Calculated properties

Q: What does harmonic transition-state theory on RPBE//rev-vdW-DF2 give for MoOCl4(ads) → MoOCl3(ads) + Cl(ads) on Mo(321) at a CH3 precoverage of 7.2 nm⁻² (simulation cell of 1.11 nm² in the surface plane) (remark: the saddle has no imaginary mode on a rigid slab; the layer rearranges into a higher form than its reference, and a lower one may exist; the search may have missed a lower arrangement of the layer; any barrier to entering the layer is left out; may be too fast, as any rise to the separated fragments isn't counted)?
A: The log10 of the probability of reaction per impinging gas molecule at 300 °C, provided the layer does not block it is -11.3.

Task: estimate the r2SCAN meta-GGA result for an O vacancy holding one H (charge 0; as H on metal; the missing O was bonded to 1 In, 1 Ga and 2 Zn; nearest metals In at 1.6 Å, Zn at 2.3 Å, Zn at 2.4 Å, Ga at 2.4 Å and Ga at 3.5 Å) in In-Ga-Zn oxide (amorphous, 1:1:2 metal atomic ratio) (remark: not checked against measurements; a learned potential made the glass; this form is never the stable one in HSE06).
Answer: In, Ga and H hyperfine-induced ESR width (SD of the full spectrum about its centre) 388.9 mT, root-mean-square width of the entire electron spin resonance spectrum arising from indium, gallium and hydrogen hyperfine interactions (neglecting the nucleus that broadens it most) 6.9 mT and spin PR (fraction of the ~160-atom supercell) 0.050